Computed values

Crystal  System  Functional  Remark  Shortest bond length Ru-Al [Å]  Longest bond length Ru-Al [Å]  Shortest bond length Ru-Ru [Å]  Longest bond length Ru-Ru [Å]  Bond length Ru-Cl (to the adsorbate) [Å]
bare RuAl(110)  surface Ru atom (bonded to 6 Al and 4 Ru, and to Cl of the adsorbate; 0.1 Å above the adsorbate-free surface's top heavy atom; one of 2 alike) beside reacted SiH3Cl (split into SiH (on Ru), 2 × H (on Ru) and Cl (on Al and Ru)), coverage 1.00 per nm²  r2SCAN+rVV10  other products may be lower  2.52  2.66  2.94  3.03  2.49